formula & space group & theory & phonon-limited resistivity at 300 K along the best direction in r2SCAN [μΩ cm] & ratio of the highest to the lowest resistivity by direction in r2SCAN & phonon-limited resistivity at 77 K by Ziman's formula in r2SCAN [μΩ cm] & rise of the phonon-limited resistivity with temperature at 300 K in r2SCAN [% per K] & Drude lifetime of the electrons at 300 K in r2SCAN [fs] & plasma energy in r2SCAN [eV] \\
\hline
NbBeB & P63/mmc & DFT-r2SCAN & 10.89 & 1.04 & 0.76 & 0.482 & 51.1 & 2.93 \\
Sc2NS & P63/mmc & DFT-r2SCAN & 19.27 & 8.29 & 1.38 & 0.45 & 12.1 & 3.85 \\